PET-MAD-S 1.6 (machine-learned potential) predicts that MgCd2Sc6In3 (C2/m) (remark: doubtful: the cell and its end members may not have kept one structure) has an energy of mixing from MgSc2In and CdSc2In in the P4/mmm structure of 1.016 meV/atom.